Computed values

At the WC level, the (001) surface of Ru3Rh2CoAl6 (Immm) (6.3 Å film) (remark: doubtful: it includes the strain energy of another functional's geometry) shows a surface formation energy of 2.6 J m⁻².

At the vdW-DF3-opt2 level, AgZn2Ga (R3m) shows a DOS within ~0.4 eV of E_F of 0.287 states/eV per atom.

At the GGA-PBEsol level, ScVB4 (P6/mmm, #191) shows a bulk modulus B of 244 GPa.

At the HSE level, a (11-20) slab of SrPtTeO6 (P312, #149) (5.2 Å film) shows a calculated E_g of 1.6 eV.

At the r²SCAN level, a Hf-on-Ta substitution in Ba2TiTaO6 (Fm-3m, #225) (1 in 4) shows a unit cell dimension a of 8.119 Å, an average distance from the dopant site to its 6 nearest neighbors of 2.088 Å and a relative change in mean atomic volume of 0.698 %.

According to rMS-RPBEl, WPt2 (P6/mmm, #191) has a calculated E_g of 0.0 eV.

At the PET-MAD-S 1.6 (machine-learned potential) level, Ru4Bi7Pb (Cm, #8) (remark: doubtful: the cell and its end members may not have kept one structure) shows an alloy formation enthalpy from the Pnnm parent compounds RuBi2 and RuPb2 of 7.271 meV/atom.

According to PET-MAD-S 1.6 (machine-learned potential), NbVRu2 (P4/mmm, #123) has a lowest zone-center optical phonon frequency (negative if imaginary) of 92.41 1/cm.

According to r²SCAN, SrMg2Ti2O7 (Cm, #8) has a mean atomic volume of 11 Å³ per atom.

According to rev-vdW-DF2, a (110) slab of CsCl-type LuCd (15.3 Å film) has a work function φ of 3.8 eV.

At the HSE level, La2AgP2O (C2/m) shows a mean atomic volume of 21 Å³ per atom.

According to r²SCAN, a (110) slab of RbKNaSb (F-43m, #216) (11.5 Å film) has an ionization potential (IP) of 2.6 eV.

At the HSE03 level, a (101) slab of LiBiF4 (I41/a, #88) (14.3 Å film) shows a calculated min. direct gap of 6.094 eV.

According to revTPSS, a Cl-on-Br substitution (4-fold site) in CsAg2Br3 (Cmcm, #63) (1 in 12) has a calculated maximum gap around the Fermi energy of 2.370 eV and a calculated highest occupied to lowest unoccupied eigenvalue gap of 2.370 eV.

According to r²SCAN, a neutral P vacancy defect (9-fold site) in NbCoP (P31m, #157) (27-atom cell, from the pure elements) has a defect formation enthalpy ΔH_f of 2.4 eV.

At the r²SCAN level, W substituting for Pt in Ti3Pt (Pm-3n) (1 in 8) shows a DOS within ~0.4 eV of E_F of 1.209 states/eV per atom.

According to vdW-DF, Ru2CuO6 (P42/mnm, #136) has a DOS within ~0.4 eV of E_F of 0.601 states/eV per atom.

According to AM05, the (100) surface of TiPtAu (P4/nmm) (10.1 Å film) (remark: doubtful: it includes the strain energy of another functional's geometry) has a surface formation energy of 2.5 J m⁻².

According to SevenNet-0 (machine-learned potential), LiTaO2 (P63/mmc, #194) has an elastic stiffness constant C44 of 41.91 GPa, a Poisson's ratio from the Hill-averaged bulk and shear moduli of 0.345, a v_L (polycrystal) of 5.042 km s⁻¹, a polycrystalline transverse sound velocity of 2.454 km s⁻¹ and a Debye temperature Θ_D from the average sound velocity of 384.1 K.

According to GGA-PBEsol, a Hf-on-Ti substitution (next to 6 Al and 6 Ti) in TiAl (Pmma, #51) (1 in 16) has a substitutional energy of 0.3 eV.

According to r²SCAN, a neutral S vacancy defect (site 3 of 7) in Mg4Zn4S7Se (P3m1, #156) (48-atom cell) has a calculated maximum gap around the Fermi energy of 2.454 eV and a calculated highest occupied to lowest unoccupied eigenvalue gap of 2.454 eV.

According to GGA-PBEsol, a neutral Se vacancy in LaYGeSe (R3m) (28-atom cell, from the pure elements) has a defect formation enthalpy ΔH_f of 4.5 eV.

According to HSE, a neutral Pt vacancy (next to 4 Ga and 8 Pt) in TiPt6Ga (P4/mmm) (32-atom cell) has a DOS within ~0.4 eV of E_F of 0.373 states/eV per atom.

At the r²SCAN level, Ti2TaSi5Ge (P1, #1) shows an E_f of -0.5 eV/atom.